PBEsol predicts that the $\mathrm{O_{N}}$ defect in Ga$_6$NP$_2$As$_3$ (Pm) (1 of 4 replaced) (remark: doubtful) has a substitutional energy of -2.51 eV. BEEF-vdW gives the (110) facet of Ba$_3$Ag$_2$Zn$_4$ (C2/m) (8.6-Å-thick slab) a vacuum work function of 3.00 eV. r²SCAN+rVV10 gives the (100) surface of La3Ni7Cu2 (C2/m) (4.1 Å film) a vacuum work function of 3.43 eV. vdW-DF3-opt2 gives a sheet of TiSnPtSe6 (P312) (4 layers) a conduction band minimum below the vacuum level of 5.65 eV. SevenNet-l3i5 (machine-learned potential) gives Ta$_{11}$Nb (Cmmm) a lowest zone-center optical phonon frequency (negative if imaginary) of 67.16 cm⁻¹. r²SCAN+SOC predicts that the (11-20) facet of BaCuZn$_2$ (R-3m) (6.4-Å-thick slab) has a N(E) within ~0.2 eV of E$_F$ of 0.682 states/eV per atom. PBEsol+SOC predicts that rock-salt TmAs (Fm-3m) has a N(E) within ~0.2 eV of E$_F$ of 4.360 states/eV per atom, a maximum local spin moment of 1.346 μ_B and a largest single-atom μ$_{orb}$ (magnitude) of 2.424 μ_B. r²SCAN+D3(BJ) gives Sn$_2$ZnO$_3$ (Pmn2$_1$) a hole effective mass (harmonic mean over directions) of 0.505 m_e. r2SCAN predicts that ZrCoSi (Cmcm) has an a-axis lattice constant of 3.518 Å, a lattice parameter b of 9.686 Å, a cell parameter along the c axis of 5.151 Å, a density of 6.744 g cm⁻³, an average nearest-neighbor distance ⟨d$_{NN}$⟩ of 2.460 Å and an average nearest-neighbor distance around Co (CN = 6) of 2.409 Å. MACE-MPA-0 (machine-learned potential) predicts that the (11-20) facet of MgYRh$_4$Sb$_2$ (R-3m) (11.1-Å-thick slab) has a surface energy of 1.06 J m-2. r²SCAN+rVV10 gives the $\mathrm{N_{C}}$ defect (3-fold site) in Y$_2$Cr$_2$C$_3$ (C2/m) (1 of 12 replaced) a N(E) within ~0.4 eV of E$_F$ of 0.572 states/eV per atom. HSE06 gives a (110)-oriented film of Mg$_2$YAg (~7 Å thick, outermost Mg replaced by Hg) a vacuum work function of 3.57 eV. HSE12s predicts that the $\mathrm{Mg_{In}}^{×}$ defect (4-fold site) in MgSnIn$_4$Se$_8$ (R3m) (28 atoms per supercell) has a N(E) within ~0.4 eV of E$_F$ of 0.145 states/eV per atom. PBEsol predicts that V$_2$ZrCrN$_4$ (Pmmm) (remark: doubtful) has a formation enthalpy of -1.12 eV per atom. r2SCAN predicts that MnCu$_2$Ga (Fm-3m) (remark: doubtful: it includes the strain energy of another functional's geometry) has a formation enthalpy of -0.14 eV per atom. r2SCAN gives TiRh2Sn (Immm) a θ$_D$ from elastic constants of 375.1 K. r²SCAN+SOC gives the (100) facet of AgTlI$_2$ (I4/mcm) (12.3-Å-thick slab) (remark: doubtful: it includes the strain energy of another functional's geometry) a surface energy of 0.15 J m-2. r2SCAN gives the $\mathrm{S_{Cd}}^{×}$ defect (next to 1 S and 3 Se) in Cd$_5$ZnS$_2$Se$_4$ (P31m) (36-atom supercell, elemental reference states) a ΔE$_f$ of 3.71 eV. WC predicts that the $\mathrm{Ag_{Pd}}$ defect in PdAl$_2$ (Fm-3m) (1 of 8 replaced) has a N(E) within ~0.4 eV of E$_F$ of 0.388 states/eV per atom. PBEsol predicts that the $\mathrm{Lu_{Sr}}$ defect in scheelite strontium tungstate (with 10% lutetium) has a calculated largest E$_g$ near the Fermi energy of 4.206 eV and a calculated E$_{gap}$ (HOMO-LUMO) of 0.000 eV. PBEsol+D3 predicts that NaLuPo$_2$ (R-3m) has a hole effective mass (harmonic mean over directions) of 0.174 m_e. PET-OMat-S (machine-learned potential) gives the $\mathrm{Li_{Ag}}$ defect in PdAg$_3$ (P6$_3$/mmc) (1 of 18 replaced) a substitutional energy of -0.70 eV. r2SCAN predicts that the $\mathrm{Cd_{Tl}}$ defect in KTl$_2$TaSe$_4$ (I-42m) (with 25% cadmium) has a cell parameter along the c axis of 8.095 Å, an average bond length at the dopant site (4 nearest neighbors) of 2.947 Å and a lattice volume change on a per-atom basis of -3.669 %. GAM gives the $\mathrm{Li_{i}}^{×}$ defect in Cu$_2$Ti$_3$O$_8$ (C2/m) (26-atom supercell, elemental reference states) (remark: not the ground state; doubtful: it includes the strain energy of another functional's geometry) a ΔE$_f$ of -2.95 eV. PET-OMAD-S (machine-learned potential) gives Zn$_6$S$_5$Te (C2) a volume per atom of 20.5 A^3/atom. HSE06 gives a neutral Co vacancy (next to 10 Co and 2 Ir) in IrCo7 (Fm-3m) (32-atom cell) a N(E) within ~0.4 eV of E$_F$ of 0.245 states/eV per atom, a spin polarization near E$_F$ of -34.47 %, a net magnetic moment of the simulation cell (spin only) of 58.48 μ_B and a maximum local spin moment of 2.197 μ_B. SCAN predicts that Mg$_3$BeCd$_2$Se$_6$ (P1) (remark: doubtful: it includes the strain energy of another functional's geometry) has an E$_{mix}$ (ref. Be$_2$CdSe$_3$ and Mg$_2$CdSe$_3$, both Cc) of 14.02 meV per atom. HSE06 predicts that the (11-20) facet of Hg$_3$S$_2$Se (P3m1) (8.4-Å-thick slab) (remark: doubtful: the cells may differ in a second way, such as a distortion that only some of them made, so their differences needn't come from the stated change) has an ionisation energy of 5.98 eV. SevenNet-l3i5 (machine-learned potential) predicts that Ag$_3$AuO$_6$ (P1) has a Voigt–Reuss–Hill shear modulus of 28.06 GPa, a Hill Young's modulus E$_H$ of 73.33 GPa, a frequency of the highest optical mode at Γ in the computed cell of 546.9 cm⁻¹, an E$_{mix}$ (ref. Ag$_2$O$_3$ and Au$_2$O$_3$, both Fdd2) of -13.20 meV per atom, a ν (Hill average) of 0.306 and a speed of sound (longitudinal, polycrystalline) of 3.652 km s⁻¹. LDA predicts that the $\mathrm{Pb_{Al}}$ defect in ScTiCu$_4$GaAl (P4/mmm) (1 of 4 replaced) (remark: doubtful: it includes the strain energy of another functional's geometry) has a substitutional energy of 1.67 eV. HSE06 gives the (101) facet of Ta$_4$CoP (P4/mcc) (7.7-Å-thick slab) a calculated band gap E$_g$ of 0.00 eV. PBEsol predicts that Cs$_2$TlSb (P2$_1$/m) has a θ$_D$ from elastic constants of 91.00 K.